First-principles data

compound  space group  case  method  remark  result
Ni3Sn  P63/mmc  (10-10) surface, 4.5 Å film  DFT-HSE06  -  WF 4.52 eV
hafnium gallium fluoride HfGaF5  C2/c  Nb dopant on a Hf site (NbHf), substituted fraction x = 1/4  DD-RSH-CAM  doubtful  calculated width of the largest electronic gap close to EF 5.841 eV